DFT results

Compound	Space group	Case	Functional	Calculated smallest direct gap [eV]
Pb3SnO6	R-3	-	r2SCAN+rVV10	1.881
RbK2LaBr6	R3, No. 146	(0001) plane strained biaxially by -0.5%	N12-SX	5.925